Relaxed structures from a DFT study of O on As's site at the Ga core of the Frank partial of vacancy type in GaAs (F-43m)

They can include metastable forms and reference structures, such as a clean host or a free molecule. Learned potentials proposed many of the starting structures, and made any amorphous part.

The defect in the dipole's cell (As307Ga308O, charge +1), relaxed in r2SCAN:
616
Lattice="21.3215 -21.2769 -1.8854 20.0624 21.2769 1.9412 0 0 16.0337" pbc="T T T"
Ga 26.286 -11.028 0.031
As 26.281 -8.563 0.038
As 33.071 -7.444 0.032
Ga 7.862 -6.644 0.043
Ga 35.281 -6.262 0.049
As 21.657 -5.33 0.048
Ga 23.94 -4.562 0.036
As 7.912 -4.173 0.031
As 35.291 -3.734 0.044
Ga 10.274 -3.618 -0.033
Ga 3.356 -2.959 0.03
As 3.502 -0.473 0.042
As 37.728 -0.355 0.046
As 19.115 -18.341 0.09
Ga 21.501 -17.577 0.093
As 21.587 -15.114 0.072
Ga 23.944 -14.332 0.059
Ga 16.942 -14.109 0.076
As 23.969 -11.867 0.051
As 16.991 -11.645 0.07
Ga 19.336 -10.958 0.064
Ga 12.424 -10.408 0.077
As 19.358 -8.51 0.061
As 12.438 -7.953 0.089
Ga 21.676 -7.771 0.05
Ga 28.496 -7.523 0.055
Ga 14.804 -7.392 0.058
As 28.444 -5.078 0.106
As 14.834 -4.96 0.059
Ga 17.176 -4.33 0.064
Ga 30.553 -3.862 0.083
Ga 37.652 -2.851 0.053
As 24.049 -2.139 0.058
As 17.233 -1.911 0.084
Ga 19.543 -1.175 0.06
Ga 12.701 -0.592 0.094
Ga 14.953 2.121 0.216
Ga 26.346 -1.416 0.316
As 12.598 1.741 0.87
Ga 9.469 7.587 1.783
As 7.361 6.194 1.938
As 14.093 7.662 1.922
As 9.529 10.051 1.878
As 16.309 11.026 1.949
Ga 11.687 11.342 1.912
Ga 27.46 -14.282 2.033
As 27.472 -11.776 2.039
Ga 29.677 -10.6 2.013
As 29.755 -8.126 2.031
Ga 25.126 -7.773 2.039
Ga 31.896 -6.774 2.04
As 25.07 -5.321 2.042
As 31.918 -4.256 2.04
Ga 27.214 -4.168 2.029
As 4.505 -3.84 2.032
Ga 6.894 -3.168 2.034
Ga 34.093 -2.926 2.047
O 26.947 -2.22 2.033
Ga 22.934 -1.266 2.049
As 7.175 -0.652 2.023
As 34.117 -0.316 2.04
Ga 4.817 0.318 2.021
Ga 31.932 0.937 2.029
As 22.993 1.163 2.045
Ga 25.307 1.942 2.032
As 4.972 2.821 2.01
As 32.159 3.437 2.021
Ga 7.377 3.611 2.017
Ga 34.542 4.022 2.023
As 25.304 4.343 2.023
As 18.538 4.52 2.043
Ga 27.647 4.913 2.019
Ga 20.826 5.297 2.026
As 34.647 6.508 2.012
As 27.726 7.345 2.004
As 20.846 7.735 1.992
Ga 30.102 7.854 2.007
Ga 23.162 8.463 1.996
Ga 16.34 8.584 1.962
As 30.12 10.312 1.998
As 23.189 10.909 1.981
Ga 25.527 11.595 1.988
Ga 18.616 11.862 1.963
As 25.561 14.044 1.977
As 18.639 14.318 1.954
Ga 20.98 15.098 1.965
As 21.047 17.559 1.958
As 22.686 -18.406 2.102
Ga 17.949 -17.488 2.094
As 25.121 -15.142 2.066
As 18.065 -15.012 2.08
Ga 20.426 -14.278 2.077
As 20.473 -11.816 2.067
As 13.538 -11.345 2.07
Ga 22.808 -11.047 2.056
Ga 15.89 -10.723 2.073
As 22.82 -8.589 2.054
As 15.908 -8.273 2.074
As 8.954 -7.572 2.054
Ga 18.252 -7.63 2.067
Ga 11.302 -6.966 2.063
As 18.268 -5.193 2.071
As 11.317 -4.481 2.069
Ga 20.576 -4.464 2.06
Ga 13.724 -4.113 2.067
As 20.642 -2.028 2.063
As 13.702 -1.717 2.075
Ga 16.078 -1.074 2.081
Ga 38.965 0.457 2.051
As 16.253 1.317 2.092
Ga 18.52 2.091 2.062
Ga 13.992 5.268 2.127
As 11.565 4.758 2.536
As 12.743 1.504 3.386
Ga 26.35 -1.419 3.749
As 10.846 6.901 3.659
Ga 12.899 8.287 3.905
As 12.892 10.721 3.924
As 15.151 14.251 3.944
As 17.508 17.597 3.949
As 19.979 20.874 3.949
Ga 26.274 -11.027 4.041
As 26.274 -8.559 4.041
As 12.44 -7.941 4.045
Ga 28.474 -7.491 3.98
As 33.075 -7.457 4.043
As 28.434 -5.055 3.958
Ga 30.554 -3.861 3.996
Ga 3.356 -2.963 4.029
As 24.055 -2.141 4.035
As 3.507 -0.477 4
Ga 1.171 0.397 3.996
Ga 35.387 0.525 4.046
As 26.445 0.997 3.956
Ga 21.859 2.009 4.042
Ga 15.039 2.115 4.028
As 8.555 2.617 4.045
As 35.627 3.052 4.033
Ga 3.754 3.655 3.995
As 28.732 4.083 4.038
As 21.916 4.442 4.036
Ga 31.121 4.457 4.033
Ga 24.225 5.171 4.043
Ga 17.432 5.345 4.046
As 31.207 6.917 4.014
Ga 33.57 7.472 4.018
As 24.275 7.602 4.002
As 17.44 7.778 3.986
Ga 26.611 8.264 3.986
Ga 19.737 8.58 3.998
As 26.641 10.698 3.986
As 19.75 11.029 3.975
Ga 29.013 11.244 3.998
Ga 15.135 11.772 3.952
Ga 22.078 11.786 3.983
As 22.121 14.244 3.973
Ga 24.474 14.963 3.983
Ga 17.472 15.127 3.957
Ga 19.878 18.396 3.958
As 19.116 -18.342 4.102
Ga 21.503 -17.581 4.106
As 21.585 -15.116 4.084
Ga 23.941 -14.336 4.073
Ga 16.949 -14.104 4.082
As 23.961 -11.869 4.061
As 16.996 -11.642 4.075
Ga 19.34 -10.955 4.072
Ga 12.431 -10.396 4.059
As 19.362 -8.508 4.07
Ga 21.68 -7.77 4.062
Ga 14.803 -7.372 4.085
Ga 7.855 -6.64 4.058
Ga 35.282 -6.263 4.06
As 21.661 -5.33 4.067
As 14.825 -4.935 4.095
Ga 23.945 -4.564 4.054
Ga 17.173 -4.326 4.079
As 7.897 -4.166 4.063
As 35.291 -3.735 4.055
Ga 37.651 -2.849 4.065
As 17.233 -1.907 4.072
Ga 19.542 -1.169 4.066
Ga 12.706 -0.782 4.136
As 37.727 -0.353 4.056
Ga 8.248 0.113 4.148
As 30.586 0.526 4.074
As 19.559 1.26 4.092
As 15.168 4.509 4.087
Ga 10.264 -3.642 4.176
Ga 11.027 3.101 4.25
Ga 29.747 -1.666 4.483
As 10.351 -1.223 4.816
Ga 28.604 1.79 4.792
Ga 9.554 7.344 5.783
As 9.59 9.903 5.83
Ga 29.695 -10.621 5.939
As 27.691 -1.946 5.927
As 7.348 6.156 5.899
As 13.994 7.532 5.939
Ga 11.685 11.32 5.924
Ga 27.494 -14.301 6.045
As 27.485 -11.789 6.033
As 29.73 -8.124 5.971
Ga 25.136 -7.757 6.049
Ga 31.877 -6.784 6.034
As 25.136 -5.307 6.042
Ga 27.394 -4.371 6.031
As 31.885 -4.266 6.027
As 4.468 -3.856 6.042
Ga 4.669 0.339 6.03
As 22.953 1.154 6.039
Ga 25.256 1.816 5.975
As 4.955 2.824 5.999
As 32.175 3.443 6.042
Ga 7.377 3.604 6.017
Ga 34.55 4.035 6.037
As 25.362 4.267 5.998
Ga 27.674 5.041 6.017
Ga 20.809 5.284 6.041
As 34.655 6.517 6.026
As 27.71 7.438 6.008
As 20.86 7.726 5.998
Ga 30.104 7.874 6.01
Ga 16.253 8.516 5.981
Ga 23.173 8.466 6.003
As 30.128 10.327 6.005
As 23.191 10.908 5.99
As 16.285 10.98 5.963
Ga 25.533 11.575 5.996
Ga 18.595 11.839 5.976
As 25.561 14.03 5.99
As 18.629 14.302 5.965
Ga 20.973 15.088 5.974
As 21.046 17.552 5.963
As 22.698 -18.405 6.114
Ga 17.949 -17.485 6.103
As 25.139 -15.143 6.074
As 18.065 -15.006 6.09
Ga 20.424 -14.275 6.086
As 20.475 -11.812 6.077
As 13.535 -11.313 6.077
Ga 22.809 -11.042 6.067
Ga 15.895 -10.728 6.079
As 22.831 -8.584 6.063
As 15.915 -8.284 6.077
As 8.968 -7.579 6.06
Ga 18.258 -7.629 6.077
Ga 11.352 -7.094 6.077
As 18.272 -5.194 6.081
As 11.404 -4.665 6.084
Ga 20.581 -4.464 6.074
Ga 13.737 -4.009 6.102
Ga 6.834 -3.17 6.064
Ga 34.076 -2.94 6.054
As 20.663 -2.032 6.068
As 13.851 -1.565 6.145
Ga 22.976 -1.266 6.056
Ga 16.199 -1.031 6.094
As 6.925 -0.637 6.083
As 34.147 -0.324 6.054
Ga 38.975 0.455 6.062
Ga 31.986 0.927 6.07
As 16.055 1.372 6.136
Ga 18.388 2.108 6.081
As 18.508 4.533 6.071
Ga 13.899 5.082 6.074
As 12.105 3.445 6.386
As 10.38 -1.187 7.344
Ga 28.622 1.825 7.268
As 10.702 6.88 7.839
Ga 12.83 8.211 7.935
As 12.872 10.674 7.936
Ga 26.283 -11.035 8.043
As 26.28 -8.576 8.047
Ga 28.52 -7.601 8.021
As 33.06 -7.441 8.047
As 28.491 -5.19 8.03
As 7.911 -4.175 8.048
Ga 30.551 -3.906 8.033
Ga 10.273 -3.618 7.985
Ga 3.356 -2.959 8.047
As 24.129 -2.114 8.048
Ga 26.385 -1.204 8.001
Ga 8.333 0.208 7.963
Ga 1.17 0.398 8.035
As 30.555 0.514 8.045
As 26.408 1.161 8.026
Ga 21.875 2.008 8.049
As 8.587 2.827 8.045
As 35.631 3.052 8.04
Ga 3.774 3.656 8.004
As 28.747 4.117 8.008
As 21.93 4.438 8.036
Ga 31.131 4.499 8.024
Ga 24.243 5.144 7.992
As 31.213 6.949 8.019
Ga 33.575 7.5 8.024
As 24.28 7.582 8.002
As 17.45 7.778 7.983
Ga 26.612 8.256 8.031
Ga 19.746 8.576 7.993
As 26.638 10.691 8.011
As 19.752 11.024 7.982
Ga 29.007 11.242 8.008
Ga 15.112 11.757 7.958
Ga 22.079 11.776 7.994
As 15.143 14.245 7.954
As 22.113 14.234 7.982
Ga 24.46 14.95 7.988
Ga 17.467 15.125 7.965
As 17.509 17.597 7.958
Ga 19.885 18.399 7.966
As 20.005 20.878 7.957
As 19.116 -18.341 8.107
Ga 21.502 -17.578 8.11
As 21.587 -15.115 8.089
Ga 23.943 -14.335 8.076
Ga 16.953 -14.095 8.093
As 23.967 -11.871 8.066
As 17.002 -11.631 8.087
Ga 19.347 -10.946 8.081
Ga 12.428 -10.402 8.094
As 19.375 -8.496 8.079
As 12.441 -7.948 8.107
Ga 21.695 -7.753 8.069
Ga 14.808 -7.387 8.077
Ga 7.862 -6.646 8.06
Ga 35.272 -6.257 8.067
As 21.705 -5.308 8.07
As 14.838 -4.955 8.08
Ga 24.006 -4.547 8.054
Ga 17.181 -4.326 8.088
As 35.277 -3.729 8.068
Ga 37.643 -2.849 8.072
As 17.25 -1.908 8.108
Ga 19.566 -1.175 8.087
Ga 12.699 -0.59 8.113
As 3.503 -0.473 8.059
As 37.724 -0.353 8.067
Ga 35.383 0.524 8.064
As 19.576 1.254 8.051
As 15.11 4.527 8.12
Ga 17.389 5.348 8.082
Ga 29.594 -1.693 8.157
Ga 14.956 2.123 8.235
Ga 10.726 4.369 8.161
As 12.6 1.743 8.886
Ga 9.464 7.598 9.791
As 14.091 7.665 9.941
As 9.515 10.066 9.878
Ga 11.679 11.344 9.928
Ga 27.459 -14.283 10.05
Ga 29.676 -10.606 10.03
As 29.745 -8.138 10.048
Ga 27.398 -4.381 10.044
As 4.505 -3.841 10.049
As 27.736 -1.949 10.048
As 7.175 -0.653 10.04
Ga 4.818 0.318 10.037
Ga 31.902 1.027 10.045
As 4.972 2.822 10.026
As 32.174 3.5 10.037
Ga 7.377 3.614 10.033
Ga 34.56 4.045 10.04
As 25.311 4.347 10.04
Ga 27.656 4.914 10.037
Ga 20.835 5.292 10.043
As 7.36 6.197 9.952
As 34.659 6.527 10.029
As 27.729 7.348 10.021
As 20.852 7.73 10.009
Ga 30.102 7.87 10.024
Ga 23.173 8.442 10.013
Ga 16.34 8.584 9.979
As 30.122 10.323 10.016
As 23.194 10.893 9.998
As 16.307 11.026 9.968
Ga 25.528 11.591 10.005
Ga 18.615 11.861 9.981
As 25.561 14.04 9.994
As 18.638 14.318 9.973
Ga 20.98 15.097 9.983
As 21.047 17.558 9.976
As 22.686 -18.407 10.119
Ga 17.952 -17.485 10.11
As 25.12 -15.144 10.083
As 18.068 -15.007 10.097
Ga 20.429 -14.275 10.094
As 20.479 -11.811 10.084
As 27.469 -11.778 10.056
As 13.547 -11.332 10.087
Ga 22.814 -11.043 10.073
Ga 15.899 -10.712 10.09
As 22.836 -8.584 10.071
As 15.918 -8.262 10.091
Ga 25.144 -7.766 10.057
As 8.955 -7.572 10.073
Ga 18.265 -7.62 10.084
Ga 11.303 -6.964 10.081
Ga 31.881 -6.78 10.057
As 25.144 -5.313 10.059
As 18.291 -5.183 10.088
As 11.317 -4.48 10.087
Ga 20.605 -4.454 10.077
As 31.878 -4.257 10.058
Ga 13.723 -4.11 10.084
Ga 6.893 -3.168 10.05
Ga 34.057 -2.918 10.064
As 20.707 -2.019 10.079
As 13.706 -1.714 10.093
Ga 23.019 -1.254 10.065
Ga 16.084 -1.072 10.098
As 34.079 -0.29 10.057
Ga 38.966 0.456 10.068
As 22.992 1.17 10.062
As 16.261 1.319 10.109
Ga 25.292 1.946 10.05
Ga 18.532 2.09 10.079
As 18.545 4.519 10.06
Ga 13.989 5.271 10.145
As 11.561 4.766 10.556
As 12.744 1.508 11.402
As 10.837 6.914 11.674
Ga 29.602 -1.689 11.913
Ga 12.895 8.291 11.922
As 12.884 10.725 11.94
Ga 28.497 -7.568 12.048
Ga 3.356 -2.963 12.044
As 3.508 -0.477 12.017
Ga 1.172 0.396 12.012
As 30.557 0.516 12.047
Ga 35.382 0.526 12.049
Ga 15.042 2.117 12.043
As 35.632 3.055 12.046
Ga 3.754 3.654 12.012
Ga 31.13 4.497 12.048
As 31.214 6.947 12.032
Ga 33.58 7.487 12.036
As 24.282 7.583 12.028
As 17.441 7.778 12.002
Ga 26.614 8.259 12.007
Ga 19.74 8.578 12.014
As 26.642 10.695 12.004
As 19.751 11.027 11.991
Ga 29.013 11.245 12.019
Ga 15.129 11.774 11.969
Ga 22.081 11.78 11.996
As 22.123 14.24 11.987
As 15.143 14.253 11.96
Ga 24.474 14.961 11.999
Ga 17.466 15.127 11.973
As 17.503 17.596 11.965
Ga 19.875 18.396 11.974
As 19.979 20.874 11.965
As 19.116 -18.342 12.118
Ga 21.502 -17.582 12.123
As 21.584 -15.118 12.101
Ga 23.939 -14.34 12.091
Ga 16.952 -14.1 12.099
As 23.959 -11.874 12.08
As 17.001 -11.637 12.092
Ga 26.271 -11.035 12.063
Ga 19.347 -10.948 12.089
Ga 12.432 -10.395 12.077
As 26.272 -8.573 12.067
As 19.375 -8.498 12.086
As 12.442 -7.94 12.061
Ga 21.697 -7.755 12.077
As 33.064 -7.454 12.062
Ga 14.805 -7.37 12.1
Ga 7.855 -6.64 12.076
Ga 35.273 -6.26 12.075
As 21.707 -5.31 12.078
As 28.478 -5.167 12.066
As 14.828 -4.932 12.109
Ga 24.008 -4.55 12.071
Ga 17.177 -4.324 12.089
As 7.896 -4.166 12.08
Ga 30.549 -3.902 12.081
As 35.276 -3.73 12.066
Ga 37.642 -2.848 12.079
As 24.129 -2.116 12.079
As 17.249 -1.905 12.081
Ga 19.565 -1.17 12.071
Ga 26.388 -1.212 12.107
Ga 12.704 -0.779 12.15
As 37.723 -0.352 12.068
As 26.406 1.154 12.072
As 19.57 1.259 12.111
Ga 21.871 2.01 12.074
As 8.554 2.619 12.062
As 28.747 4.11 12.064
As 21.922 4.44 12.058
As 15.17 4.51 12.102
Ga 24.238 5.146 12.083
Ga 17.434 5.345 12.06
Ga 10.263 -3.641 12.193
Ga 8.247 0.114 12.164
Ga 11.026 3.104 12.267
As 10.35 -1.222 12.831
Ga 28.62 1.822 12.821
Ga 9.55 7.354 13.806
As 7.348 6.159 13.917
As 9.579 9.914 13.862
Ga 11.677 11.322 13.943
Ga 29.696 -10.621 13.993
Ga 4.669 0.34 14.047
Ga 31.987 0.926 14.026
As 4.955 2.824 14.016
As 32.175 3.443 14.034
Ga 7.377 3.606 14.035
Ga 34.55 4.037 14.048
Ga 27.674 5.041 14.05
As 34.657 6.519 14.042
As 27.711 7.438 14.032
As 13.992 7.532 13.954
As 20.86 7.726 14.015
Ga 30.104 7.875 14.036
Ga 16.251 8.515 13.995
Ga 23.173 8.466 14.019
As 30.129 10.328 14.026
As 23.191 10.908 14.005
As 16.283 10.979 13.977
Ga 25.533 11.575 14.013
Ga 18.594 11.838 13.99
As 25.561 14.03 14.007
As 18.628 14.301 13.978
Ga 20.973 15.087 13.987
As 21.046 17.552 13.977
As 22.698 -18.405 14.131
Ga 17.947 -17.487 14.118
As 25.139 -15.143 14.092
As 18.063 -15.009 14.106
Ga 20.423 -14.276 14.103
Ga 27.495 -14.302 14.065
As 20.474 -11.813 14.094
As 27.485 -11.789 14.056
As 13.529 -11.323 14.094
Ga 22.808 -11.043 14.084
Ga 15.89 -10.734 14.095
As 22.83 -8.586 14.082
As 15.912 -8.289 14.092
As 29.731 -8.125 14.057
Ga 25.134 -7.759 14.072
As 8.968 -7.579 14.078
Ga 18.255 -7.632 14.089
Ga 11.352 -7.094 14.093
Ga 31.877 -6.783 14.061
As 25.134 -5.309 14.083
As 18.271 -5.197 14.089
As 11.404 -4.665 14.099
Ga 20.579 -4.465 14.074
Ga 27.391 -4.373 14.08
As 31.883 -4.265 14.085
Ga 13.737 -4.009 14.115
As 4.469 -3.854 14.058
Ga 6.834 -3.168 14.081
Ga 34.076 -2.941 14.073
As 20.661 -2.034 14.084
Ga 22.973 -1.267 14.072
Ga 16.199 -1.031 14.099
As 6.925 -0.636 14.1
As 34.148 -0.325 14.06
Ga 38.975 0.454 14.074
As 22.953 1.153 14.08
As 16.055 1.372 14.149
Ga 25.257 1.815 14.123
Ga 18.388 2.108 14.096
As 25.363 4.267 14.076
As 18.508 4.533 14.086
Ga 13.898 5.082 14.089
Ga 20.81 5.284 14.06
As 27.686 -1.949 14.186
As 13.851 -1.564 14.156
As 12.105 3.444 14.401
Ga 28.604 1.79 15.297
As 10.381 -1.187 15.358
Ga 29.743 -1.67 15.618
As 10.702 6.879 15.858
As 12.873 10.673 15.95
Ga 8.334 0.209 15.98
As 30.585 0.524 16.019
Ga 3.774 3.655 16.022
As 28.732 4.088 16.034
Ga 31.122 4.458 16.039
Ga 24.23 5.17 16.031
As 31.207 6.919 16.037
Ga 33.567 7.488 16.041
As 24.273 7.601 16.028
As 17.448 7.778 15.997
Ga 12.83 8.21 15.951
Ga 19.743 8.577 16.008
As 26.638 10.694 16.029
As 19.75 11.025 15.996
Ga 29.008 11.241 16.027
Ga 15.113 11.757 15.972
Ga 22.076 11.781 16.006
As 15.144 14.244 15.965
As 22.112 14.237 15.996
Ga 24.46 14.952 16.004
Ga 17.467 15.125 15.979
As 17.509 17.597 15.969
Ga 19.885 18.399 15.98
As 20.005 20.877 15.972
Ga 1.169 0.398 16.052
Ga 35.388 0.522 16.068
As 26.446 0.999 16.142
As 19.565 1.254 16.07
Ga 21.863 2.006 16.081
As 8.587 2.828 16.062
As 35.627 3.049 16.054
As 21.924 4.439 16.058
As 15.11 4.525 16.134
Ga 17.387 5.348 16.096
Ga 26.61 8.261 16.05
Ga 10.726 4.368 16.176
